Simulation summary

HfZr2CN2 (I4/mmm); hybrid DFT (HSE06); density of states within about 0.2 eV of the Fermi energy 0.214 states/eV per atom
GaSn₂Sb (I4̄2d), (110) face, 4.5 Å film; DFT (PBEsol); density of states within about 0.2 eV of the Fermi energy 0.383 states/eV per atom
ZrSnTe₄ (P2/m), two-dimensional crystal, 2 layers; r2SCAN+D3(BJ)-ATM (remark: doubtful: the cells may differ in a second way, such as a distortion that only some of them made, so their differences needn't come from the stated change); density of states within about 0.2 eV of the Fermi energy 0.259 states/eV per atom
Ni3AgAl4 (P4/mmm), (110) surface, 10.2 Å film; DFT-LDA; density of states within about 0.2 eV of the Fermi energy 0.378 states/eV per atom
AuIn₃, slab cut parallel to the (100) plane, about 10 Å thick, with Cu for the outermost In; DFT (PBEsol) (remark: doubtful: the cells may differ in a second way, such as a distortion that only some of them made, so their differences needn't come from the stated change); density of states within about 0.2 eV of the Fermi energy 0.480 states/eV per atom
Ca₂LaNi (P4mm); hybrid DFT (HSE06); density of states within about 0.2 eV of the Fermi energy 0.590 states/eV per atom; average band velocity magnitude at E_F 4.487 10⁵ m/s
TaCrAlC (P6₃mc); mBEEF (remark: doubtful: the cells may be in different spin or electronic states, so their differences needn't come from the stated change); density of states within about 0.2 eV of the Fermi energy 0.468 states/eV per atom
Sr₃AuIn₃Ge₂ (P6̄2m), (101̄0) face, 6.5 Å film; DFT (PBEsol); density of states within about 0.2 eV of the Fermi energy 1.070 states/eV per atom
YRhAl₄Ge₂ (R3̄m); r2SCAN+D3(BJ)+SOC; density of states within about 0.2 eV of the Fermi energy 0.226 states/eV per atom
ordered Mg₀.₅Zn₀.₅La (P4/mmm), (110) face, 8.0 Å film; vdW-DF-cx (remark: doubtful); density of states within about 0.2 eV of the Fermi energy 1.087 states/eV per atom
LaPdHg (P6̄2m), (101̄0) face, 20.0 Å film; rev-vdW-DF2; density of states within about 0.2 eV of the Fermi energy 0.738 states/eV per atom
MgScZr (P4/nmm); r2SCAN+rVV10; density of states within about 0.2 eV of the Fermi energy 0.802 states/eV per atom